## CuGe2AsTe in P21/c
r2SCAN+rVV10, for the best-conducting or the mean polarisation results
remark: above a zero of ε1 at 1.38 eV that is too damped to count
ħω_p of the lowest plasmon (most conductive polarisation or polarisation average): 16.38 eV

## Mg$_{2}$MnAu$_{3}$Sb$_{3}$ in Imm2
r²SCAN results
K$_{0}$: 81 GPa

## SrPt$_{4}$As$_{6}$ in C2/c
phonons at Γ and the response to a field (r2SCAN) results
total (electronic + ionic) dielectric constant passed to AMSET: 25.7
ħω_po: 18 meV

## Mg$_{4}$VO$_{5}$ in R$\bar{3}$m, temperature: 300
Boltzmann equation in PET-OMat, on a structure that the potential relaxed and DFT didn't results
MFP below which phonons contribute 50% of κ$_{lat}$ at 300 K (ML potential, BTE): 15.0 nm
κ$_{lat}$ (a axis, 300 K, MLIP-BTE): 20.21 W/m·K
lattice contribution to the thermal conductivity along b at 300 K (Boltzmann transport, ML interatomic potential): 20.21 W/m·K
phonon thermal conductivity along the c axis at 300 K from the BTE with an ML potential: 14.77 W/m·K

## 1T-NbS$_{2}$
r2SCAN+rVV10 results
mass density: 4.47 g/cm3
formation energy ΔE$_{cp}$ relative to the most competing phases: 43 meV per atom
cohesive energy E$_{c}$: 5.47 eV/atom
N(E$_{F}$): 0.64 per eV per atom
experimental value: NbS2 (phase not stated): cohesive energy 5.68 eV per atom; NbS2 (rhombohedral, R3m): density 4.4 g/cm³ (298 K)

## Cd$_{2}$Ge$_{2}$AsP$_{3}$ in Pc
G0W0 from r2SCAN (with r2SCAN's spin-orbit coupling added) results
theoretical minimum direct band gap (G0W0+SOC): 1.49 eV
smallest vertical gap minus band gap by single-shot GW including spin-orbit effects: 0.00 eV

## ThHf$_{3}$Zr$_{4}$TeS$_{23}$ in Pm, start: r²SCAN
GW (G0W0 from r2SCAN) results
theoretical band gap E$_{g}$: 1.25 eV

## Rb2Si4O9 in P-1
r²SCAN results
K$_{0}$: 16 GPa

## Sr$_{3}$LaO$_{4}$ in P4/mmm
r²SCAN results
enthalpy of formation: -2.96 eV/atom

## CsKHgGe in Pnma
HSE06 results
theoretical direct band gap: 0.41 eV

## Ta3NbTe8 in P-3m1
r2SCAN+D4 results
mass density: 8.26 g/cm3
formation energy ΔE$_{cp}$ relative to the most competing phases: 36 meV per atom
N(E$_{F}$): 0.61 per eV per atom

## VF2 in P42/mnm
r2SCAN+U results
maximum local magnetic moment: 2.28 Bohr magnetons
μ$_{0M}$: 0.00 T
min(E$_{non}$-FM) − E$_{FM}$: -4 meV per magnetic atom

## Ni$_{3}$CuZn$_{4}$ in I4/mmm
r²SCAN results
r2SCAN square-wire resistivity ρ (w = 8 nm, T = 300 K): 10.8 μΩ·cm

## Cs$_{2}$AgAu in Fm$\bar{3}$m
r2SCAN+rVV10 results
shear modulus G: 7 GPa
modulus of elasticity: 19 GPa

## NaAuGa$_{2}$S$_{4}$ in Cm
r2SCANh results
electronic dielectric constant: 4.72
frequency of the lowest Γ-point optical mode: 59 cm^-1
highest zone-centre vibrational frequency including the LO shift: 412 cm^-1

## NH4GaSiO4 in Pna21
r²SCAN results
enthalpy of formation: -1.59 eV/atom

## Ni$_{3}$InGaGe in P$\bar{6}$m2
r²SCAN results
net magnetic moment μ: 0.00 μB/atom

## Rb2Pd3Te4 in Fmmm
HSE06 results
theoretical band gap E$_{g}$: 1.04 eV

## CuSeCl5 in C2, temperature: 300, bands: hse06, carriers: electrons, doping: 19
AMSET without the carriers' screening of phonons (r2SCAN's bands fitted to HSE06's, with spin-orbit coupling) results
AMSET electron drift mobility at T = 300 K: 12 cm2/V·s
AMSET electron mobility along the second-best axis at 300 K: 1 cm2/V·s
relative contribution of polar optical phonons to electron scattering in the pure crystal at 300 K: 82 %
intrinsic electron–polar-phonon scattering rate at 300 K: 177.1 per ps
μ$_{n}$ from AMSET at 300 K and 10¹⁹ electrons/cm³: 10 cm2/V·s
electron conductivity σ$_{n}$ at 300 K (10¹⁹ electrons/cm³, AMSET): 15 S/cm

## Zn$_{2}$ZrTiN$_{4}$ in Pmc2$_{1}$
r²SCAN results
net magnetic moment μ: 0.00 μB/atom

## CaSc$_{3}$CO$_{3}$ in I4$_{1}$32
r²SCAN results
enthalpy of formation: -2.72 eV/atom

## V$_{5}$MoSi$_{2}$ in P$\bar{4}$m2
r²SCAN results
mass density: 6.46 g/cm3
formation energy ΔE$_{cp}$ relative to the most competing phases: 2 meV per atom
cohesive energy E$_{c}$: 5.29 eV/atom
N(E$_{F}$): 1.12 per eV per atom

## Li$_{2}$Cd$_{3}$GeTe$_{3}$SeS$_{2}$(0 0 1) slab in P1
r2SCAN+rVV10 results
surface formation energy: 0.41 J/m2

## CaNdO$_{2}$ in I4$_{1}$/amd
r²SCAN results
lowest plasma energy E$_{p}$ over electric-field directions: 4.50 eV
ratio of the second-largest to the largest principal plasma energy: 1
solar absorptance of a flat surface: 29 %
daylight transmittance at a film thickness of 10 nm: 78 %
negative of the ratio of the real to the imaginary part of the permittivity at 633 nm: 1.73
reflectivity at 633 nm: 77 %